First-principles data

interstitial O near the interface of amorphous HfO2 on amorphous SiO2 (5.0 Å into the amorphous SiO2 from interface 1, bonded to 1 O + 1 Si at charge 0, bonded to 2 Si at charge -2) was studied in HSE06 hybrid DFT (remark: one site in one model; a metastable level; this method missed its lab check), where its transition level above valence band of amorphous HfO2 (0/-1) equals 3.53 eV, its transition level below conduction band of amorphous HfO2 (0/-1) equals 2.02 eV, its transition level above valence band of amorphous SiO2 (0/-1) equals 4.30 eV, its transition level below conduction band of amorphous SiO2 (0/-1) equals 3.17 eV, its transition level above valence band of amorphous HfO2 (-1/-2) equals 3.50 eV and its transition level below conduction band of amorphous HfO2 (-1/-2) equals 2.05 eV.